Li2Ta3Nb3O16 in C2 / rev-vdW-DF2 (remark: doubtful: it includes the strain energy of another functional's geometry) / energy of formation: -2.84 eV per atom
CuLaBaSe3 in Cmcm / r²SCAN / energy of formation: -1.87 eV per atom